Computed values

## (113)-oriented Ba3AgCdS3F3 surface in P-4m2
r2SCAN results
surface energy: 0.55 J/m²

## Ti6CN3 in P21/m, (10-2) surface
r2SCAN results
surface energy: 2.07 J/m²